First-principles data

formula & space group & case & theory & remark & surface energy [J/m2] \\
\hline
α-NaFeO₂(11-20) surface & - & 7.6 Å thick film & r²SCAN & not the ground state; doubtful: it includes the strain energy of another functional's geometry & 1.28 \\
α-Nb₂C(100) surface & Pnma & 21.7 Å thick film & GGA-PBEsol & - & 3.44 \\